Calculated properties

formula & symmetry & functional & bulk modulus [GPa] \\
\hline
CsNbS2 & P-6m2 & MACE-MPA-0+D3(BJ) (machine-learned potential) & 89 \\